Simulation summary

| Compound | Case | Theory | Remark | Isotropic hyperfine parameter a for In-115 [MHz] | Smallest-magnitude principal value of the ¹¹⁵In hyperfine tensor [MHz] | Principal ¹¹⁵In hyperfine coupling constant of intermediate magnitude [MHz] | ¹¹⁵In A-tensor principal value (largest by absolute value) [MHz] |
|---|---|---|---|---|---|---|---|
| underdense amorphous InGaZnO₄ of density 4.75 g/cm³ | In atom (neighbours O at 2.11, 2.12, 2.15, 2.16 and 2.21 Å; nearest metal Ga at 3.00 Å; 5.48 Å from the defect) at an O vacancy holding one H (charge 0; as H on metal; the missing O was bonded to 2 In and 1 Zn; nearest metals In at 1.6 Å, Zn at 2.4 Å, In at 2.4 Å, Ga at 3.0 Å and In at 3.7 Å) | r²SCAN | not checked against measurements; a learned potential made the glass; it may ionize in a larger cell; this method's Ga and In couplings were 30 to 70% too small in two measured radicals; the isotropic part lacks core polarization; this form is never the stable one in HSE06 | 177 | 173 | 174 | 184 |